Calculations on ilmenite-type CdSnO3 (gap: HSE06, wavelength: 589, thickness: 500) with r2SCAN with independent particles and HSE06's gap, where absorption reaches 1 per μm (remark: by direct transitions alone, 0.47 eV above the indirect gap) yield a photon energy at which absorption reaches 1 per μm of 3.31 eV.
Calculations on Sr3Be2ZnSi3 (space group No. 63) with DFT-r2SCAN yield a volume of 22.4 Å³ per atom.